Simulation summary

C8H18N2O9 [P2/c, No. 13] was studied in r²SCAN+rVV10, where its effective hole mass parallel to b equals 21 m₀ and its valence-band hole effective mass at an angle of 14° to c equals 33 m₀.
Within r²SCAN, TiIrP [Pnma, No. 62] is found to have an electric field gradient Vzz at Ti of -2.58 ×10²¹ V/m², an EFG asymmetry parameter η at the Ti site of 0.14, a Ti NQCC (absolute value) of 15.4 MHz, a position of the highest-frequency peak in the titanium NQR spectrum of 3.30 MHz, an electric field gradient Vzz at P of 1.10 ×10²¹ V/m² and an EFG asymmetry parameter η at the P site of 0.10.